Calculated properties

Crystal & Space group & Functional & Volume [Å^3/atom] \\
\hline
As6CaSi4Zn2 & #149 & PBEsol & 21.1 \\
LiGa6Si (lithium gallium silicide) & #64 & r2SCAN+rVV10 & 20.2 \\